Within r²SCAN+rVV10, zb-Zn0.67Mg0.33O with 8.33% S on the anion sublattice (stress-free, one quasi-random Zn32Mg16O44S4 cell) is found to have an effective coordination number of sulfur of 4.0 and an average bond length of S of 2.261 Å.